First-principles data

* Nb$_2$RuIr$_5$ (Pbam): DFT-r2SCAN absorption cross section per unit volume of a small sphere in water from 400 to 700 nm 5.7 μm²/μm³, absorption cross section per unit volume of a small sphere in water from 700 to 1350 nm 3.4 μm²/μm³
* Nowotny phase Nb$_5$Si$_3$N: DFT-r2SCAN R(450 nm) 46 %, R(550 nm) 54 %, R(633 nm) 56 %, R(650 nm) 56 %
* Sc$_4$Mg$_3$Hf (P4/mmm): DFT-r2SCAN intraband plasma frequency 3.08 eV, square root of the mean-square Fermi velocity 3.29 ×10⁵ m/s, resistivity–mean free path product (ρλ) 18.3 ×10⁻¹⁶ Ω m², minimum plasma energy ħω_p 1.71 eV, ħω_p (max) 3.57 eV, resistivity × MFP along the best axis 13.8 ×10⁻¹⁶ Ω m²
* RbBiNb$_2$O$_7$ (Pmc2$_1$): DFT-r2SCAN energy separation between the two highest valence bands 0.04 eV
* Ba2HfS4 (P21/m): r2SCAN+rVV10 elastic stiffness constant C$_{44}$ 13.5 GPa, elastic stiffness constant C$_{55}$ 23.0 GPa, elastic stiffness constant C$_{66}$ 4.9 GPa, elastic stiffness constant C$_{15}$ -13.7 GPa, elastic stiffness constant C$_{25}$ -2.0 GPa, elastic stiffness constant C$_{35}$ 5.3 GPa
* Y$_5$Si$_2$Bi$_2$ (Cmce): r2SCAN+rVV10 closest Y–Si contact distance 2.93 Å, closest Y–Bi contact distance 3.15 Å
* Au$_4$In (C2/m): DFT-r2SCAN elastic stiffness constant C$_{44}$ 27.9 GPa, elastic stiffness constant C$_{55}$ 16.2 GPa, elastic stiffness constant C$_{66}$ 27.3 GPa, elastic stiffness constant C$_{15}$ -4.0 GPa, elastic stiffness constant C$_{25}$ -0.7 GPa, elastic stiffness constant C$_{35}$ 2.4 GPa
* Heusler Co$_2$MnSb: DFT-r2SCAN mean Bader charge on cobalt atoms -0.28 e, mean Bader charge on manganese atoms 0.62 e, mean Bader charge on antimony atoms -0.06 e
* V3Ir5 (Cmmm), 193Ir Mössbauer spectrum: DFT-r2SCAN mean IS (vs. metallic Ir) 0.93 mm/s
* copper sulphate (P2$_1$/m): r2SCAN+U+rVV10 principal EFG component V$_{zz}$ at the Cu site -20.2 ×10²¹ V/m², asymmetry parameter η of the Cu EFG tensor 0.40, unsigned quadrupole coupling constant (QCC) of Cu 107 MHz, highest-frequency Cu NQR line 55.0 MHz, principal EFG component V$_{zz}$ at the S site 3.59 ×10²¹ V/m², asymmetry parameter η of the S EFG tensor 0.16
* Ca3Mn2Si3O12 (I41/a): r2SCAN+U valence-band separation E$_{v1}$ − E$_{v2}$ within the VBM spin channel 0.00 eV
* CaScBi (I4/mmm): r2SCAN+rVV10 lightness (L*) 66, CIE a* -5, CIELAB b* (+ yellow, − blue) -7, C* 8
* CoNi$_5$Al$_6$ (Cmmm): DFT-r2SCAN net magnetization 0.00 μB/atom
* ZrTeS (C2/m): DFT-HSE06 computed band gap 0.25 eV
* Tl$_2$Ce$_2$NpS$_6$ (C2/m): r2SCAN+rVV10 electron DOS mass m$_{de}$ 9.0 m0, electron effective density of states (Nc) at 300 K 6.7e+20 cm⁻³, splitting between the lowest CB and the next like-spin CB 0.00 eV, separation between E$_c$↑ and E$_c$↓ 0.65 eV, hole effective mass m$_p$* 29 m0, density of states effective mass of holes 10 m0
* LiSmP4O12 (C2/c): DFT-r2SCAN (remark: 4f levels left out) ∂E$_g$/∂p 64.9 meV/GPa, computed bandgap volume deformation potential α$_V$ -3.80 eV, computed volume deformation potential of the minimum direct band gap -3.81 eV, modulus of hydrostatic compression 58.6 GPa
* ZrRh2Pt (P4/mmm): DFT-r2SCAN absorption cross section per unit volume of a small sphere in water from 400 to 700 nm 8.2 μm²/μm³, absorption cross section per unit volume of a small sphere in water from 700 to 1350 nm 4.7 μm²/μm³
* Zn$_2$GeAs$_4$ (Pnma): DFT-HSE06 computed band gap 0.97 eV
* Sc$_3$ZrCu$_8$ (P3m1): DFT-r2SCAN intraband plasma frequency 3.38 eV, square root of the mean-square Fermi velocity 2.97 ×10⁵ m/s, resistivity–mean free path product (ρλ) 13.6 ×10⁻¹⁶ Ω m², minimum plasma energy ħω_p 2.99 eV, ħω_p (max) 3.56 eV, resistivity × MFP along the best axis 12.2 ×10⁻¹⁶ Ω m²
* SrSc$_2$Se$_4$ (P2/m): r2SCAN+rVV10 average QTAIM atomic volume of Sr 19.4 Å^3, average QTAIM atomic volume of Sc 10.7 Å^3, average QTAIM atomic volume of Se 36.4 Å^3
* Na$_5$PS$_4$F$_2$ (Amm2): DFT-r2SCAN electron band mass 1.10 m0
* PdP$_4$ (C2/c): DFT-r2SCAN formation energy per atom -0.18 eV atom⁻¹
* Ba$_3$Mn$_2$O$_6$ (I4/mmm): r2SCAN+U average QTAIM atomic volume of Ba 22.6 Å^3, average QTAIM atomic volume of Mn 9.8 Å^3, average QTAIM atomic volume of O 13.7 Å^3
* Co$_5$Ni$_3$ (Cmmm): DFT-r2SCAN absorption cross section per unit volume of a small sphere in water from 400 to 700 nm 12 μm²/μm³, absorption cross section per unit volume of a small sphere in water from 700 to 1350 nm 3.7 μm²/μm³